Calculated properties

PBE gives MgTa2O6 (space group P42/mnm, #136) an electron effective mass of 1.71 m_0.
PBE predicts that Zr3TiO8 (space group I-42m) (-1.5% biaxial strain in the (001) plane) has an electron effective mass of 3.03 m_0.
PBE predicts that Ca2MgZn3O6 (space group R3) (-2% biaxial strain in the (0001) plane) has an electron effective mass of 0.27 m_0.
PBE predicts that Ge3Si3N8 (space group Imm2) (-2% biaxial strain in the (001) plane) has an electron effective mass of 0.37 m_0.
rSCAN gives Li6AsO5Cl (space group F-43m, #216) an electron effective mass of 0.56 m_0.
r²SCAN predicts that SnWO5 (space group Pm, #6) (under biaxial strain of +0.8% in the (001) plane) (remark: doubtful) has an electron effective mass of 0.66 m_0.
PBEsol gives KRbInLiCl6 (space group F-43m, #216) an electron effective mass of 0.49 m_0.
PBEsol predicts that InAlO3 (space group R-3c, #167) (lattice fixed to that of YAlO3) has an electron effective mass of 0.26 m_0.
RPBE gives LaYNb2O8 (space group I-4, #82) (lattice fixed to that of LaScNb2O8) an electron effective mass of 3.40 m_0.
LDA gives a nanosheet of SbNbC2 (uniaxial strain of -1.2% in the sheet plane, transverse to the shortest primitive vector) an electron effective mass of 0.26 m_0.
GLLB-SC gives Ca2TiSnO6 (space group P4/mmm, #123) (at 9 GPa) (remark: doubtful) an electron effective mass of 0.80 m_0.
GFN1-xTB (tight binding) predicts that h-BN (under biaxial strain of -4.5% in the (0001) plane) has an electron effective mass of 0.69 m_0.